the gas-phase dissociative electron attachment e⁻ + TiClI → TiI + Cl⁻
functional: B2GP-PLYP-D3(BJ)//ωB97X-D3(BJ)
remark: not checked against measurements
0 K thermochemical threshold energy: 1.54 eV

the gas-phase dissociative electron attachment e⁻ + (COF)2 → OCFCO⁻ (as loosely held pieces) + F, parent molecule: oxalyl fluoride
functional: B2GP-PLYP-D3(BJ)//ωB97X-D3(BJ)
remark: not checked against measurements
0 K thermochemical threshold energy: 2.50 eV

gas-phase ion-pair formation e⁻ + Te(OH)(OMe) → Te(OMe)⁺ + OH⁻ + e⁻
functional: r2SCAN-D4//ωB97X-D3(BJ)
remark: not checked against measurements
0 K thermochemical threshold energy: 9.40 eV

electron-induced dipolar dissociation of gaseous SFBr into Br⁻ and SF⁺
functional: B2GP-PLYP-D3(BJ)//ωB97X-D3(BJ)
remark: not checked against measurements
0 K thermochemical threshold energy: 9.02 eV

gas-phase dissociative electron attachment e⁻ + MeCH=NH → CH2CHNH + H⁻, parent molecule: ethanimine
functional: r2SCAN-D4//ωB97X-D3(BJ)
remark: not checked against measurements
0 K thermochemical threshold energy: 2.96 eV

the gas-phase ion-pair formation e⁻ + n-Si4H10 → SiH3SiH2SiH2⁺ + SiH3⁻ + e⁻, parent molecule: tetrasilane
functional: CCSD(T)//ωB97X-D3(BJ)
remark: not checked against measurements
0 K thermochemical threshold energy: 8.69 eV

the gas-phase dissociative electron attachment e⁻ + AlMe2(SiMe3) → AlMe2⁻ + SiMe3
functional: ωB97M-V//ωB97X-D3(BJ)
remark: not checked against measurements
0 K thermochemical threshold energy: 2.10 eV

the gas-phase dissociative electron attachment e⁻ + Si(OH)2 → Si(OH) + OH⁻
functional: CCSD(T)//ωB97X-D3(BJ)
remark: not checked against measurements
0 K thermochemical threshold energy: 3.60 eV

gas-phase ion-pair formation e⁻ + Mo(iPrCp)H → MoH⁺ + iPrCp⁻ + e⁻
functional: r2SCAN-D4//ωB97X-D3(BJ)
remark: not checked against measurements; a ground state's spin is unsure
0 K thermochemical threshold energy: 9.05 eV

gas-phase dissociative electron attachment e⁻ + BMe2(NEtMe) → BMe2⁻ + NEtMe
functional: ωB97M-V//ωB97X-D3(BJ)
remark: not checked against measurements
0 K thermochemical threshold energy: 5.23 eV

gas-phase dissociative electron attachment e⁻ + n-C3F7I → CF3CF2CFI + F⁻, parent molecule: heptafluoro-1-iodopropane
functional: B2GP-PLYP-D3(BJ)//ωB97X-D3(BJ)
remark: not checked against measurements
0 K thermochemical threshold energy: 1.35 eV

dissociative ionization of gaseous WO2(OH)2 into WO(OH)2 + O⁺ + 2 e⁻ by electron impact
functional: B2GP-PLYP-D3(BJ)//ωB97X-D3(BJ)
remark: not checked against measurements
0 K thermochemical threshold energy: 20.81 eV

gas-phase dissociative electron attachment e⁻ + InH(NMe2) → InH⁻ + NMe2
functional: CCSD(T)//ωB97X-D3(BJ)
remark: not checked against measurements
0 K thermochemical threshold energy: 0.81 eV

S⁻ + C channel in DEA to gaseous CS
functional: r2SCAN-D4//ωB97X-D3(BJ)
remark: not checked against measurements
0 K thermochemical threshold energy: 5.09 eV

the gas-phase dissociative ionization e⁻ + Mo(N2) → Mo⁺ + N2 + 2 e⁻
functional: PBE0-D3(BJ)//ωB97X-D3(BJ)
remark: not checked against measurements
0 K thermochemical threshold energy: 7.21 eV

the gas-phase dissociative electron attachment e⁻ + GeCpMe3 → GeMe3 + Cp⁻
functional: PBE0-D3(BJ)//ωB97X-D3(BJ)
remark: not checked against measurements
0 K thermochemical threshold energy: 0.97 eV

capture of a free electron by vapor-phase P(NH2)2 with dissociation to P(NH2)⁻ + NH2
functional: r2SCAN-D4//ωB97X-D3(BJ)
remark: not checked against measurements
0 K thermochemical threshold energy: 2.66 eV

capture of a free electron by vapor-phase GeF2(NH2)2 with dissociation to GeF2(NH2)⁻ + NH2
functional: CCSD(T)//ωB97X-D3(BJ)
remark: not checked against measurements
0 K thermochemical threshold energy: 1.10 eV

PF3⁻ formation from gaseous Pd(PF3)3 by electron-induced ion-pair dissociation, leaving Pd(PF3)2⁺
functional: PBE0-D3(BJ)//ωB97X-D3(BJ)
remark: not checked against measurements
0 K thermochemical threshold energy: 9.63 eV

the gas-phase dissociative ionization e⁻ + In(NMe2) → In + NMe2⁺ + 2 e⁻
functional: ωB97M-V//ωB97X-D3(BJ)
remark: not checked against measurements; a ground state's spin is unsure; the ion is taken intact, though it has a lower isomer
0 K thermochemical threshold energy: 11.24 eV

gas-phase ion-pair formation e⁻ + MoCpCl(CO)3 → MoCl(CO)3⁻ + Cp⁺ + e⁻
functional: B2GP-PLYP-D3(BJ)//ωB97X-D3(BJ)
remark: not checked against measurements
0 K thermochemical threshold energy: 8.15 eV

gas-phase dissociative ionization e⁻ + B(CH2SiMe3)Cl2 → B(CH2SiMe3)Cl⁺ + Cl + 2 e⁻
functional: r2SCAN-D4//ωB97X-D3(BJ)
remark: not checked against measurements
0 K thermochemical threshold energy: 11.23 eV

reaction SnF2Br2(g) + e⁻ → SnFBr2⁺(g) + F(g) + 2e⁻
functional: CCSD(T)//ωB97X-D3(BJ)
remark: not checked against measurements
0 K thermochemical threshold energy: 13.32 eV

dissociative electron attachment to gas-phase ReO(OH) yielding O⁻ and Re(OH)
functional: B2GP-PLYP-D3(BJ)//ωB97X-D3(BJ)
remark: not checked against measurements
0 K thermochemical threshold energy: 5.50 eV